DFT results

| compound | system | method | remark | result |
|---|---|---|---|---|
| Ru (0001), bare | reaction [C11H26NSi]* + HfCp(NMe2)3 → NMe2* + [C11H26NSi]Hf(C5H5)(NMe2)2* (HfCp(NMe2)3 = (cyclopentadienyl)tris(dimethylamido)hafnium) at a full inhibitor layer of (dimethylamino)dimethyl(octyl)silane (bound by SiMe2(nOct)(NMe2) → SiC12H28N* + ½ H2; 1.9 per nm²), less one molecule per cell,, 10 Pa gas pressure, 1.57 nm² cell | transition-state theory on optB88-vdW//r²SCAN+rVV10 | not checked against measurements; from a constrained structure, not a true saddle; the final products' energy is unknown; the reference layer relaxed to a lower form; with estimated vibrations | log10 of the net rate per site in s⁻¹, ignoring competing reactions (150 °C) -30.3; log10 of the net rate per site in s⁻¹, ignoring competing reactions (250 °C) -24.8; log10 of the net rate per site in s⁻¹, ignoring competing reactions (350 °C) -21.9 |
| amorphous Al2O3 surface with 7.2 F atoms per nm² | reaction [C5H15NSi]* + HfCl4 → [C5H15NSi]·HfCl4 at a full inhibitor layer of (dimethylamino)trimethylsilane (bound by SiMe3(NMe2) → SiMe3(NMe2)*; 0.9 per nm²), surface cell area 1.11 nm² | r²SCAN+rVV10 | one patch of a glass that a learned potential made; the slab has a lower form | Bader charge of the reacting Al atom at the transition state 2.60 e; Bader charge of the reacting N atom at the transition state -1.54 e; Bader charge of the reacting Hf atom at the transition state 2.40 e |
| disordered RuO2/Ru(0001) with 3.8 OH nm⁻², a stand-in for ruthenium's native oxide | tricarbonyl(1,3-cyclohexadiene)ruthenium adsorbed, surface cell area 1.57 nm² | transition-state theory on optB88-vdW//r²SCAN+rVV10 | not checked against measurements; a lower, reacted state exists; its electronic state is in doubt; one patch of a glass that a learned potential made | Arrhenius activation energy of molecular desorption (250 °C) 0.95 eV; log10 of the rate constant of molecular desorption in s⁻¹ (150 °C) 6.5; log10 of the rate constant of molecular desorption in s⁻¹ (250 °C) 8.7; log10 of the rate constant of molecular desorption in s⁻¹ (350 °C) 10.1; log10 of the rate constant of molecular desorption in s⁻¹ (450 °C) 11.2 |
| amorphous HfO2 film surface with an areal OH density of 6.7/nm² | reaction O-[C3H9Si]* + GaCl3 → O-GaCl2* + [C3H9Si]Cl at a full inhibitor layer of (dimethylamino)trimethylsilane (bound by SiMe3(NMe2) + H* → SiC3H9* + C2H7N; 2.5 per nm²), 10 Pa gas pressure, 1.19 nm² cell | transition-state theory on optB88-vdW//r²SCAN+rVV10 | not checked against measurements; one patch of a glass that a learned potential made; with estimated vibrations | log10 of the rate constant of the reaction from the adsorbed state in s⁻¹ (250 °C) -5.3 |
| bare TiN(100) | H2 adsorbed on a full inhibitor layer of octylphosphonic acid (bound by OctPO3H2 → PC8H18O3* + ½ H2; 5.0 per nm²), 1.78 nm² cell | rev-vdW-DF2//r²SCAN+rVV10 | r2SCAN+rVV10 missed its lab check on layers' densities and losses | molecular adsorption energy (negative if bound) -0.07 eV |
| bare Mo(110) | reaction Ta(NtBu)(NMe2)3 → Ta(NtBu)(NMe2)2* + NMe2* (Ta(NtBu)(NMe2)3 = (tert-butylimido)tris(dimethylamido)tantalum) at a full inhibitor layer of aniline (bound by aniline → C6H6N* + ½ H2; 2.6 per nm²), less one molecule per cell,, 1.54 nm² cell, gas at 10 Pa | transition-state theory on rev-vdW-DF2//r²SCAN+rVV10 | not checked against measurements; from a constrained structure, not a true saddle; with estimated vibrations | log10 of the reverse rate constant in s⁻¹ (250 °C) 3.4 |
| Cu (111), bare | reaction RuCpEt(CO)2 → Ru(C5H5)Et(CO)* + CO* (RuCpEt(CO)2 = dicarbonyl(cyclopentadienyl)(ethyl)ruthenium) at a full inhibitor layer of aniline (bound by aniline → C6H6N* + ½ H2; 5.4 per nm²), less one molecule per cell,, surface cell area 1.48 nm² | r²SCAN+rVV10 | not checked against measurements; a lower path may exist; a surface atom is drawn up, over an unknown barrier; from a constrained structure, not a true saddle; the inhibitors move aside, over an unknown barrier | transition-state energy (relative to the separated reactants) 2.93 eV; activation barrier (from the adsorbed state) 3.50 eV; shift of the transition-state energy by the inhibitor (inhibited less uninhibited surface, each at its best site) 3.65 eV |
| bare W(110) | reaction Ru(tmm)(CO)3 → C7H5O3Ru* + H* (by C-H scission; Ru(tmm)(CO)3 = tricarbonyl(trimethylenemethane)ruthenium) at a full inhibitor layer of aniline (bound by aniline → C6H6N* + ½ H2; 2.7 per nm²), 1.48 nm² cell | rev-vdW-DF2//r²SCAN+rVV10 | not checked against measurements; an unconfirmed saddle | transition-state energy (relative to the separated reactants) 1.09 eV; activation barrier (from the adsorbed state) 1.70 eV; shift of the transition-state energy by the inhibitor (inhibited less uninhibited surface, each at its best site) 6.09 eV |